Computed values

Zn0.67Mg0.33O (wurtzite), Ga content 12.5% of cation sites, compensating cation vacancies 6.25% of cation sites (zero stress, one Zn23Mg16Ga6O48 special quasirandom structure (SQS)) was studied in r²SCAN (remark: not checked against measurements), where its longitudinal acoustic velocity along c (open circuit) equals 6.20 km s⁻¹.
wurtzite AlN with Mg on 8.33% of the cation sites and Hf on 8.33% of the cation sites ((0001) film at +2% biaxial strain, one quasi-random Al40Mg4Hf4N48 cell) was studied in GGA-PBEsol (remark: not checked against measurements), where its longitudinal acoustic velocity along c (open circuit) equals 8.42 km s⁻¹.
wurtzite GaN:Sc with 41.7% cation substitution and Sc columns running along the c axis (fully relaxed Ga28Sc20N48 supercell) was studied in r²SCAN (remark: not checked against measurements), where its longitudinal acoustic velocity along c (open circuit) equals 7.11 km s⁻¹.
wurtzite AlN with Ga on 16.7% of the cation sites and Gd on 16.7% of the cation sites (stress-free, one quasi-random Al32Ga8Gd8N48 cell) was studied in DFT-LDA, where its longitudinal acoustic velocity along c (open circuit) equals 7.93 km s⁻¹.